First-principles data

Ag2CaGeCl6 (R3) by MACE-MPA-0 (machine-learned potential) (remark: without LO-TO splitting) => highest zone-center phonon frequency 225 cm⁻¹